{"formula": "4H-SiC", "case": "Ir incorporated on the Si sublattice, 4H, hexagonal silicon site, +1 charge state, defect density 1e20 cm⁻³, electron-phonon scattering neglected", "xc": "PBEsol (partly with r2SCAN force constants) + T-matrix and Boltzmann transport", "remark": "the same calculation in r2SCAN missed its lab check on dopants that give free carriers; the defect's scattering is probably a little low; from a small supercell, whose images affect the defect strongly; the force constants are rough", "in-plane (⊥ c) lattice thermal conductivity at 300 K [W m⁻¹ K⁻¹]": 137, "κph(300 K) along c [W m⁻¹ K⁻¹]": 121}
{"formula": "ZnInGaO4", "sg": "R3m", "case": "Sb incorporated on the Zn sublattice, ordered approximant, +3 charged defect, excl. free-carrier scattering, directional avg.", "xc": "r2SCAN + T-matrix and Boltzmann transport", "remark": "this method missed its lab check on dopants that give free carriers; the defect's scattering is probably a little low; the real, disordered material conducts heat much less well", "κph (T = 300 K, n_def = 1 × 10¹⁷ cm⁻³) [W m⁻¹ K⁻¹]": 24.8, "300 K lattice thermal conductivity at a defect density of 1E18 cm-3 [W m⁻¹ K⁻¹]": 24.6, "phonon thermal conductivity at 300 K and a defect density of 1 × 10¹⁹ cm⁻³ [W m⁻¹ K⁻¹]": 23.5, "lattice thermal conductivity κL (300 K, 1e20 defects/cm³) [W m⁻¹ K⁻¹]": 18.1, "lattice thermal conductivity at 300 K for a defect concentration of 1 × 10²¹ cm⁻³ [W m⁻¹ K⁻¹]": 9.74}
{"formula": "cubic GaAs", "case": "Ca incorporated on the Ga sublattice, charge state -1, free-carrier scattering neglected, defect concentration 1 × 10²⁰ cm⁻³", "xc": "r2SCAN + T-matrix and Boltzmann transport", "remark": "this method missed its lab check on dopants that give free carriers", "lattice thermal conductivity κL at 300 K in the mass-only approximation for defect scattering [W m⁻¹ K⁻¹]": 39.5}
{"formula": "alpha-Al2O3", "case": "Be incorporated on the Al sublattice, q = +3, Be relaxed off-site, no electron–phonon scattering, defect density 1e20 cm⁻³", "xc": "r2SCAN + T-matrix and Boltzmann transport", "remark": "this method missed its lab check on dopants that give free carriers; the defect's scattering is probably a little low", "in-plane (⊥ c) lattice thermal conductivity at 300 K [W m⁻¹ K⁻¹]": 28.7, "κph(300 K) along c [W m⁻¹ K⁻¹]": 29.9}
{"formula": "bixbyite In2O3", "sg": "Ia-3", "case": "Li on In's site, C2-symmetric In site, charge -2, no free-carrier scattering, 1e20 defects/cm³", "xc": "PBEsol (partly with r2SCAN force constants) + T-matrix and Boltzmann transport", "remark": "the same calculation in r2SCAN missed its lab check on dopants that give free carriers; the change in the bonds probably reaches beyond the atoms calculated; rough, as an atom is too loosely held to be harmonic", "lattice thermal conductivity κL at 300 K in the mass-only approximation for defect scattering [W m⁻¹ K⁻¹]": 12.2}
{"formula": "wurtzite GaN", "sg": "P63mc", "case": "Ni at an interstitial site, defect conc. 1E20/cm3, q = +2, 2 unpaired e⁻, directional avg., excl. free-carrier scattering", "xc": "PBEsol (partly with r2SCAN force constants) + T-matrix and Boltzmann transport", "remark": "the same calculation in r2SCAN missed its lab check on dopants that give free carriers; the defect's scattering is probably a little low; leaves out scattering by the defect's spin or reorientation", "κL (300 K, boundary MFP 20 nm) [W m⁻¹ K⁻¹]": 14.2, "κL (300 K, boundary MFP 100 nm) [W m⁻¹ K⁻¹]": 28.6, "κL (300 K, boundary MFP 1000 nm) [W m⁻¹ K⁻¹]": 54.7}
{"formula": "w-AlN", "case": "Ni incorporated on the Al sublattice, defect conc. 1E20/cm³, zero charge, 3 unpaired e⁻", "xc": "r2SCAN + T-matrix and Boltzmann transport", "remark": "this method missed its lab check; leaves out scattering by the defect's spin or reorientation", "in-plane (⊥ c) lattice thermal conductivity at 300 K [W m⁻¹ K⁻¹]": 187, "κph(300 K) along c [W m⁻¹ K⁻¹]": 181}
{"formula": "β-Si3N4", "sg": "P63/m", "case": "interstitial B, charge +1, no free-carrier scattering, 1e20 defects/cm³, averaged over directions", "xc": "PBEsol (partly with r2SCAN force constants) + T-matrix and Boltzmann transport", "remark": "the same calculation in r2SCAN missed its lab check on dopants that give free carriers; the defect's scattering is probably a little low; this method makes the pure crystal's conductivity far too high", "κL (300 K, boundary MFP 20 nm) [W m⁻¹ K⁻¹]": 17.4, "κL (300 K, boundary MFP 100 nm) [W m⁻¹ K⁻¹]": 33.9, "κL (300 K, boundary MFP 1000 nm) [W m⁻¹ K⁻¹]": 58.0}
{"formula": "MgO", "sg": "Fm-3m", "case": "As on O's site, charge -1, no free-carrier scattering", "xc": "PBEsol (partly with r2SCAN force constants) + T-matrix and Boltzmann transport", "remark": "the same calculation in r2SCAN missed its lab check on dopants that give free carriers; the defect's scattering is probably a little low", "κph (T = 300 K, n_def = 1 × 10¹⁷ cm⁻³) [W m⁻¹ K⁻¹]": 54.2, "300 K lattice thermal conductivity at a defect density of 1E18 cm-3 [W m⁻¹ K⁻¹]": 53.8, "phonon thermal conductivity at 300 K and a defect density of 1 × 10¹⁹ cm⁻³ [W m⁻¹ K⁻¹]": 50.2, "lattice thermal conductivity κL (300 K, 1e20 defects/cm³) [W m⁻¹ K⁻¹]": 35.1, "lattice thermal conductivity at 300 K for a defect concentration of 1 × 10²¹ cm⁻³ [W m⁻¹ K⁻¹]": 15.7}
{"formula": "α-Ga2O3", "sg": "R-3c", "case": "F incorporated on the O sublattice, charge state +1, free-carrier scattering neglected, defect concentration 1 × 10²⁰ cm⁻³, directionally averaged", "xc": "PBEsol (partly with r2SCAN force constants) + T-matrix and Boltzmann transport", "remark": "the same calculation in r2SCAN missed its lab check on dopants that give free carriers; the defect's scattering is probably a little low", "κL (300 K, boundary MFP 20 nm) [W m⁻¹ K⁻¹]": 5.56, "κL (300 K, boundary MFP 100 nm) [W m⁻¹ K⁻¹]": 8.55, "κL (300 K, boundary MFP 1000 nm) [W m⁻¹ K⁻¹]": 12.5}
{"formula": "zinc-blende InAs", "sg": "F-43m", "case": "Ge on In's site, charge +1, no free-carrier scattering, 1e20 defects/cm³", "xc": "HSE06 (partly with r2SCAN force constants) + T-matrix and Boltzmann transport", "remark": "the same calculation in r2SCAN missed its lab check on dopants that give free carriers", "lattice thermal conductivity κL at 300 K in the mass-only approximation for defect scattering [W m⁻¹ K⁻¹]": 25.0}
{"formula": "C", "sg": "Fd-3m", "case": "Fe at an interstitial site, charge-neutral, N↑ − N↓ = 2", "xc": "PBEsol (partly with r2SCAN force constants) + T-matrix and Boltzmann transport", "remark": "the same calculation in r2SCAN missed its lab check; leaves out scattering by the defect's spin or reorientation; from a small supercell, whose images affect the defect strongly", "κph (T = 300 K, n_def = 1 × 10¹⁷ cm⁻³) [W m⁻¹ K⁻¹]": 2280, "300 K lattice thermal conductivity at a defect density of 1E18 cm-3 [W m⁻¹ K⁻¹]": 2060, "phonon thermal conductivity at 300 K and a defect density of 1 × 10¹⁹ cm⁻³ [W m⁻¹ K⁻¹]": 1230, "lattice thermal conductivity κL (300 K, 1e20 defects/cm³) [W m⁻¹ K⁻¹]": 410}